Computed values

Ga3InO6 (R-3) by r2SCAN meta-GGA -> formation energy -1.92 eV/atom
Ba3Lu2S6 (I4/mmm) by DFT-LDA -> formation energy -2.18 eV/atom
half-Heusler AsLiMg by MS-PBEl -> formation energy -0.78 eV/atom
Pb2Hg2Se3Te (P3m1) by DFT-LDA -> formation energy -0.18 eV/atom